Simulation summary

formula, space group, system, method, remark, result
HgBeS2, I-42d, -, DFT (r2SCAN), -, Hg-site V_zz 13.7 ×10²¹ V/m²; mercury electric field gradient (EFG) asymmetry parameter 0.00; abs(C_Q) for Hg 129 MHz; maximum mercury nuclear quadrupole resonance (NQR) frequency 64.3 MHz
Ba4AgAuO6, #63, "interstitial gold (Au_i), in the growth that favours it most", r2SCAN with HSE06 band edges, further charges may be stable, midgap formation energy 2.88 eV